A Ta substitutional on C (Ta_{C}) in 3C-silicon carbide (defect charge +1, Ta in a relaxed off-site position, scattering by free carriers excluded, 1e20 defects per cm³) was studied in r²SCAN + T-matrix and Boltzmann transport (remark: this method missed its lab check on dopants that give free carriers; the defect's scattering is probably a little low; may not be converged in the phonon mesh), where its lattice thermal conductivity reduction at room temperature equals 74 % and its Δ(1/κ) at room temperature equals 5.7 m K/kW.